Computed values

We ran ωB97M-V//r²SCAN+rVV10 with a CCSD(T) cluster correction on the reaction O-SiH2(NEt2)* + OH → O-SiH2(OH)* + NEt2 (ligand's substitution by a radical; following O-H* + SiH2(NEt2)2 → O-SiH2(NEt2)* + HNEt2; the grafted Si is bonded to one O of the surface) on hydroxylated α-cristobalite SiO2(101) with 4.9 single silanols per nm² (1.63 nm² cell) (remark: not checked against measurements; no saddle was found) and found that its overall barrier (largest rise from any state to a later one, desorption included) is 0.76 eV.